DFT results

| Crystal | Symmetry | Case | Method | Result |
|---|---|---|---|---|
| TaIrO4 | C2/m | (100) surface, 5.9 Å film | HSE06 | mean distance to the nearest neighbour 1.934 Å; distance between the film's outermost nuclei 4.326 Å; shortest distance between two atoms 1.812 Å |
| Pt4NiCu4(001) slab | I4/mmm | 7.3 Å thin film | PBEsol | mean distance to the nearest neighbour 2.552 Å; distance between the film's outermost nuclei 5.423 Å; shortest distance between two atoms 2.524 Å |
| HfNiGe2(100) slab | Pmn21 | 3.9 Å thin film | r2SCAN | mean distance to the nearest neighbour 2.400 Å; distance between the film's outermost nuclei 2.761 Å; shortest distance between two atoms 2.334 Å |
| RuCo2Ni2Al5(11-20) slab | Cm | 8.1 Å thin film | r2SCAN | mean distance to the nearest neighbour 2.453 Å; distance between the film's outermost nuclei 6.219 Å; shortest distance between two atoms 2.404 Å |
| BaSrZnP2(100) slab | Cmc21 | 6.4 Å thin film | r2SCAN | mean distance to the nearest neighbour 2.644 Å; distance between the film's outermost nuclei 6.141 Å; shortest distance between two atoms 2.249 Å |
| LaTlSeTe(11-20) slab | R3m | 11.2 Å thin film | HSE06 | mean distance to the nearest neighbour 3.036 Å; distance between the film's outermost nuclei 9.279 Å; shortest distance between two atoms 2.810 Å |
| ordered W0.4Mo0.6 | - | (110)-cut slab, thickness ≈ 9 Å, Co substituted for the outermost Mo | PBEsol | mean distance to the nearest neighbour 2.446 Å; height between the outermost atoms 6.316 Å; distance from a replaced site to the nearest atom of the rest of the film 2.339 Å |
| Sc2CrF8 | C2/m | (110) surface, 5.1 Å film | HSE06 | mean distance to the nearest neighbour 1.926 Å; distance between the film's outermost nuclei 5.727 Å; shortest distance between two atoms 1.808 Å |
| SrPd2In(10-10) slab | P63/mmc | 4.0 Å thin film | r2SCAN | mean distance to the nearest neighbour 2.716 Å; distance between the film's outermost nuclei 3.320 Å; shortest distance between two atoms 2.690 Å |
| Sb6S2Se2Te5 | C2/m | nanosheet, 2L | r²SCAN+D3(BJ) | mean distance to the nearest neighbour 2.847 Å; height between the outermost atoms 17.64 Å; mean spacing of the layers 10.20 Å |
| MgHfCuZn(110) slab | F-43m | 9.0 Å thin film | r2SCAN | mean distance to the nearest neighbour 2.674 Å; distance between the film's outermost nuclei 7.073 Å; shortest distance between two atoms 2.600 Å |
| HfZrSe2Te2 | Pm | nanosheet, 2L | r²SCAN+D3(BJ) | mean distance to the nearest neighbour 2.741 Å; height between the outermost atoms 9.952 Å; mean spacing of the layers 6.444 Å |
| YNi4Sn6(001) slab | I-42m | 13.9 Å thin film | r2SCAN | mean distance to the nearest neighbour 2.580 Å; distance between the film's outermost nuclei 13.57 Å; shortest distance between two atoms 2.454 Å |
| MgZr2N3 | Pnma | (001) surface, 4.8 Å film | r2SCAN | mean distance to the nearest neighbour 2.188 Å; distance between the film's outermost nuclei 3.174 Å; shortest distance between two atoms 2.155 Å |
| Ca2AuGa(110) slab | Fm-3m | 10.2 Å thin film | r2SCAN | mean distance to the nearest neighbour 3.002 Å; distance between the film's outermost nuclei 7.964 Å; shortest distance between two atoms 2.918 Å |
| Sc3IrRh2Sn3(10-10) slab | P-62m | 6.4 Å thin film | r2SCAN | mean distance to the nearest neighbour 2.700 Å; distance between the film's outermost nuclei 4.731 Å; shortest distance between two atoms 2.626 Å |
| MgSc2Zn | P4mm | (110) surface, 4.4 Å film | r2SCAN | mean distance to the nearest neighbour 2.805 Å; distance between the film's outermost nuclei 2.291 Å; shortest distance between two atoms 2.727 Å |
| EuPd3(111) slab | Pm-3m | 9.5 Å thin film | PBEsol | mean distance to the nearest neighbour 2.815 Å; distance between the film's outermost nuclei 7.630 Å; shortest distance between two atoms 2.787 Å |
| CaMn2NP(100) slab | Cmcm | 7.1 Å thin film | r2SCAN | mean distance to the nearest neighbour 2.064 Å; distance between the film's outermost nuclei 5.565 Å; shortest distance between two atoms 1.790 Å |
| GeBiSbTe4 | Pm | nanosheet, thickness 1 layer | r²SCAN+rVV10 | mean distance to the nearest neighbour 2.948 Å; height between the outermost atoms 11.24 Å; lattice constant a 4.257 Å; lattice constant b 7.371 Å |
| Hf3Si | - | (111) film, about 7 Å thick, with Nb for the outermost Hf | PBEsol | mean distance to the nearest neighbour 2.815 Å; height between the outermost atoms 4.759 Å; distance from a replaced site to the nearest atom of the rest of the film 2.758 Å |
| Zr2PtNi2(100) slab | P4/mbm | 6.9 Å thin film | r2SCAN | mean distance to the nearest neighbour 2.523 Å; distance between the film's outermost nuclei 5.373 Å; shortest distance between two atoms 2.425 Å |
| SrSiAs2(110) slab | I-42d | 7.5 Å thin film | HSE06 | mean distance to the nearest neighbour 2.475 Å; distance between the film's outermost nuclei 6.454 Å; shortest distance between two atoms 2.205 Å |
| BaSn3(0001) slab | P63/mmc | 10.8 Å thin film | r2SCAN | mean distance to the nearest neighbour 3.147 Å; distance between the film's outermost nuclei 8.314 Å; shortest distance between two atoms 2.965 Å |
| AlIn2Se3 | P1 | nanosheet, 2L | HSE06+D3 | mean distance to the nearest neighbour 2.492 Å; height between the outermost atoms 13.71 Å; mean spacing of the layers 8.547 Å |
| Sc5Co4Pd(110) slab | P4/mmm | 4.3 Å thin film | r2SCAN | mean distance to the nearest neighbour 2.428 Å; distance between the film's outermost nuclei 2.463 Å; shortest distance between two atoms 2.377 Å |
| TiPt5(100) slab | Cmmm | 5.8 Å thin film | r2SCAN | mean distance to the nearest neighbour 2.675 Å; distance between the film's outermost nuclei 3.816 Å; shortest distance between two atoms 2.637 Å |
| Sc3RhAl3Sn2 | - | (10-10)-cut slab, thickness: approx. 12 Å, indexing: ordered cell, substitution: Er for outermost Sc | PBEsol | mean distance to the nearest neighbour 2.688 Å; height between the outermost atoms 10.95 Å; distance from a replaced site to the nearest atom of the rest of the film 2.835 Å |
| MgYTl(10-10) slab | P-62m | 19.4 Å thin film | r2SCAN | mean distance to the nearest neighbour 3.010 Å; distance between the film's outermost nuclei 18.30 Å; shortest distance between two atoms 2.912 Å |
| 1T-PdSe2(11-20) slab | P-3m1 | 7.5 Å thin film | r2SCAN | mean distance to the nearest neighbour 2.481 Å; distance between the film's outermost nuclei 6.119 Å; shortest distance between two atoms 2.414 Å |
| CoPt2(001) slab | I41/amd | 5.7 Å thin film | r2SCAN | mean distance to the nearest neighbour 2.703 Å; distance between the film's outermost nuclei 3.879 Å; shortest distance between two atoms 2.700 Å |
| Rb2PdSSe | Imm2 | (100) surface, 5.6 Å film | r2SCAN | mean distance to the nearest neighbour 2.741 Å; distance between the film's outermost nuclei 4.281 Å; shortest distance between two atoms 2.289 Å |